Calculated properties

Compound & System & Theory & Remark & Result \\
\hline
the reaction HCHO* → CH2* + O* on Ru(0001) precovered with 5.9 CH3 per nm² & 1.02 nm² cell & harmonic transition-state theory on r2SCAN+rVV10//rev-vdW-DF2 & the same calculation in rev-vdW-DF2 missed its lab check on clean surfaces' barriers & log10 of the forward rate constant in s⁻¹ (200 °C) 3.6; log10 of the forward rate constant in s⁻¹ (300 °C) 5.3; log10 of the forward rate constant in s⁻¹ (400 °C) 6.6; log10 of the backward rate constant in s⁻¹ (300 °C, per site at unit coverages) -4.4 \\
Mo((CH$_{3}$)$_{3}$CN)2(N(CH$_{3}$)$_{2}$)2* → Mo(CH$_{3}$C(CH$_{2}$)(CH$_{3}$)N)((CH$_{3}$)$_{3}$CN)(N(CH$_{3}$)$_{2}$)2* + H* on Mo(110) with 4.6 CO/nm² preadsorbed & 1.75 nm² surface supercell & harmonic transition-state theory on r2SCAN+rVV10//rev-vdW-DF2 & the same calculation in rev-vdW-DF2 missed its lab check on clean surfaces' barriers; may be too fast, as any rise to the separated fragments isn't counted & log10 of the forward rate constant in s⁻¹ (200 °C) 6.8; log10 of the forward rate constant in s⁻¹ (300 °C) 7.8; log10 of the forward rate constant in s⁻¹ (400 °C) 8.6 \\
N$_{2}$H$_{4}$(ads) → NH$_{2}$NH(ads) + H(ads) on Rh(111) at a CO precoverage of 9.9 nm⁻² & 1.01 nm² surface supercell & harmonic transition-state theory on RPBE//rev-vdW-DF2 & - & log10 of the forward rate constant in s⁻¹ (200 °C) 0.0; log10 of the forward rate constant in s⁻¹ (300 °C) 2.3; log10 of the forward rate constant in s⁻¹ (400 °C) 4.0; log10 of the backward rate constant in s⁻¹ (300 °C, per site at unit coverages) 3.7 \\
reaction Hf(HCl)CpNCl2* → HfCpNCl2* + HCl* on Hf/N-terminated HfN(100) & - & harmonic transition-state theory on r2SCAN+rVV10//rev-vdW-DF2 & the same calculation in rev-vdW-DF2 missed its lab check on barriers; an adsorbate's ring lies on the surface, and has nearly left its metal; freeing the products takes more than this barrier; only an estimate, as no saddle converged; a reactant or product has no intact minimum & log10 of the forward rate constant in s⁻¹ (200 °C) 9.9; log10 of the forward rate constant in s⁻¹ (300 °C) 10.4; log10 of the forward rate constant in s⁻¹ (400 °C) 10.6 \\
the reaction cyclo[CH(SiH3)CHCHCHCH]* → cyclo[CH(SiH2)CHCHCHCH]* + H* on Si/Ti-terminated Ti5Si3(0001) & - & harmonic transition-state theory on rev-vdW-DF2 & this method missed its lab check on barriers; the program warned about an electronic state; it probably has a faster way to split & log10 of the forward rate constant in s⁻¹ (200 °C) 9.4; log10 of the forward rate constant in s⁻¹ (300 °C) 10.0; log10 of the forward rate constant in s⁻¹ (400 °C) 10.5; log10 of the backward rate constant in s⁻¹ (300 °C, per site at unit coverages) -1.2; log10 of the reaction probability per collision from the gas (300 °C) 0.0 \\
splitting of surface-bound SiH$_{2}$N(CH$_{3}$)$_{2}$ into surface-bound SiHN(CH$_{3}$)$_{2}$ and one hydrogen adatom on the molybdenum/silicon-terminated (110) face of tetragonal MoSi$_{2}$ & - & harmonic transition-state theory on rev-vdW-DF2 & this method missed its lab check on barriers & log10 of the forward rate constant in s⁻¹ (200 °C) 11.1; log10 of the forward rate constant in s⁻¹ (300 °C) 11.6; log10 of the forward rate constant in s⁻¹ (400 °C) 12.0; log10 of the backward rate constant in s⁻¹ (300 °C, per site at unit coverages) 10.7 \\
the reaction Ni(Me-amd)* + H* → Ni* + HMe-amd* on Ni/Si-terminated NiSi(010) (axes b < a < c) & HMe-amd: N,N'-dimethylacetamidine, Me-amd: N,N'-dimethylacetamidinate & harmonic transition-state theory on rev-vdW-DF2 & this method missed its lab check on barriers; the saddle is only one stage's, and another may be higher; DFT didn't follow the whole path & log10 of the forward rate constant in s⁻¹ (200 °C, per site at unit coverages) 0.8; log10 of the forward rate constant in s⁻¹ (300 °C, per site at unit coverages) 3.0; log10 of the forward rate constant in s⁻¹ (400 °C, per site at unit coverages) 4.5; log10 of the backward rate constant in s⁻¹ (300 °C, per site at unit coverages) 6.5 \\
loss of one O atom from adsorbed CCHCO to the Ir(100) surface, leaving CCHC* and O* & - & harmonic transition-state theory on r2SCAN+rVV10//rev-vdW-DF2 & the same calculation in rev-vdW-DF2 missed its lab check on barriers & log10 of the forward rate constant in s⁻¹ (200 °C) -0.9; log10 of the forward rate constant in s⁻¹ (300 °C) 1.4; log10 of the forward rate constant in s⁻¹ (400 °C) 3.0; log10 of the backward rate constant in s⁻¹ (300 °C, per site at unit coverages) 6.9 \\